Simulation summary

We ran PBE on Ta2Si3C5 (P3m1) (+1.5% uniaxial strain along [0001]) and found that its atomic volume is 12.1 Å3/atom.

We ran SevenNet-0 (machine-learned potential) on WSn2 (P6222) and found that its atomic volume is 20.0 Å3/atom.

When Ta2CS (R-3m) is calculated with PET-OMAD-S (machine-learned potential), the K0 is 203 GPa.

We ran PW91 on BaPI (Cc) (+2.4% equibiaxial strain in (010), other strain components zero) (remark: doubtful: the gap is so narrow that the bands may be crossed or inverted) and found that its computed band gap is 0.11 eV.

We ran PBEsol on GaAlO3 (Pmn2_1) ((001) in-plane biaxial strain of +0.5%) (remark: doubtful) and found that its mh* (harmonic average over directions) is 2.468 m_e.

When SnReS2Se2 (P3m1) is calculated with LDA, the N(E) within ~0.2 eV of EF is 0.524 states/eV per atom, the spin polarisation of the electronic states near the Fermi level is 31.69 % and the maximum spin magnetic moment on a single atom is 0.673 μB.

We ran PBEsol on ordered In0.2Ga0.8Sb (R3m) and found that its atomic volume is 29.8 Å3/atom.

We ran PBE on CdHg2Te3 (C2) and found that its computed band gap is 0.80 eV.

We ran PBE on PtCuAl4 (P4/mmm) and found that its lattice parameter along the a axis is 4.220 Å, its c is 5.773 Å, its volumetric mass density is 5.921 g cm⁻³ and its mean nearest-neighbor separation is 2.546 Å.

We ran SevenNet-0 (machine-learned potential) on NaBa2LaTi4O12 (P4/mmm) and found that its lowest zone-center optical phonon frequency (negative if imaginary) is -171.2 cm-1.

We ran PET-MAD-S 1.6+D3(BJ) (machine-learned potential) on ordered HgS0.25Se0.75 (Pm) and found that its ΔEf is -0.25 eV/atom.

We ran PBE on ordered GaP0.4As0.6 (I-4m2) and found that its mh* (harmonic average over directions) is 0.152 m_e.